As substituting for Ir in A15 V3Ir (space group Pm-3n) (1 in 8) was studied in DFT (PBEsol), where its substitutional energy equals 0.3 eV. Within r2SCAN meta-GGA, a Te(Bi) center (site 1 of 2) in SiBi4Se7 (space group P-3m1, #164) (1 in 12) (remark: doubtful: it includes the strain energy of another functional's geometry) is found to have a substitutional energy of 1.7 eV. Within DFT (PBEsol), an Y(Sr) center (15-fold site) in Sr3Cu4Al2 (space group C2/m, #12) (1 in 9) is found to have a substitutional energy of -0.4 eV. A Rh(Al) center in zinc aluminate spinel (1 in 8) was studied in DFT-LDA (remark: doubtful: it includes the strain energy of another functional's geometry), where its substitutional energy equals 6.2 eV.